vdW-DF-C09 gives cubic Rh₃V (#221) a ΔEf of -0.4 eV atom⁻¹.

DFT (PBEsol) predicts that hexagonal Mn₃O (#182) (constrained to the Mn₃N lattice) has a magnetic moment of 0.7 μB/atom.

TASK gives tetragonal ordered Mg₁.₅Cd₀.₅SnO₃ (#99) an effective mass of electrons of 0.40 m₀.

r2SCAN meta-GGA predicts that monoclinic CaO₆Br₂ (#15) (remark: doubtful: two programs disagree under PBEsol) has an effective mass of electrons of 1.07 m₀.

rVV10 gives C12H10N2Te2 (P1) (at 1.5 GPa) a calculated minimum vertical band gap of 1.378 eV.

TM predicts that triclinic TeSeO₄ (#2) (remark: doubtful: it includes the strain energy of another functional's geometry) has an energy relative to the Pmmn ordering of -33.01 meV atom⁻¹.

r2SCAN meta-GGA predicts that orthorhombic AlCuAgPt (#47) has a V/N of 14 A^3/atom.

r2SCAN meta-GGA predicts that rhombohedral ordered In₀.₆Ga₀.₄P₀.₄As₀.₆ (#160) has a density of 5.093 g/cc, an average nearest-neighbour interatomic distance of 2.500 angstrom, a unit-cell edge length a of 4.135 angstrom, a length of lattice vector c of 50.90 angstrom and a mean distance d_avg of the 4 nearest atoms from the As site of 2.547 angstrom.

r2SCAN meta-GGA predicts that LaInMgTeSe2 (Pm) has an effective mass of electrons of 1.01 m₀.

DFT-LDA predicts that monoclinic Al₇Cu₆Co (#10) has a mean density of states in a window of roughly ±0.4 eV centred on EF of 0.258 states/eV per atom.

r2SCAN meta-GGA predicts that monoclinic ordered MgGeP₁.₅As₀.₅ (#5) has a reciprocal of the direction-averaged inverse hole effective mass of 0.284 m₀, a GH of 33.62 GPa, a VRH Young's modulus of 86.63 GPa, a Poisson's ratio νH in the Hill approximation of 0.288 and a longitudinal acoustic velocity (polycrystalline average) of 5.842 km/s.

EAM (force field) gives rhombohedral Cu₂TiCo₂ (#166) a bulk modulus B of 129 GPa.